We ran LAK + a wind-force scattering model on the hop of a single Cu impurity into an adjacent Ag vacancy in Ag (metallic silver) (space group Fm-3m, no. 225) (2.9 Å jump with fractional vector 0, 0.5, 0.5) (remark: the same calculation in r2SCAN missed its lab check) and found that its K (= Z*w·ρ, j ∥ jump direction, negative along the electron flow) is -117 micro-ohm cm.
When the loss of one H atom from adsorbed CHC to the Mo(110) surface, leaving C2* and H* is calculated with RPBE//rev-vdW-DF2, the ETS − EIS, with the adsorbed reactant as initial state is 1.05 eV.